Calculations on N_O in amorphous In-Ga-Zn-O (In:Ga:Zn = 1:3:2) (at an O site originally bonded to Ga at 1.87 Å, In at 2.07 Å, In at 2.07 Å) with r2SCAN (remark: a learned potential made the glass; not checked against measurements, and a related check on crystals missed; a single hole may be bound too weakly; one site in one model) yield a (0/-) charge transition level below the CBM of 0.40 eV and a (0/-) charge transition level above the VBM of 1.24 eV.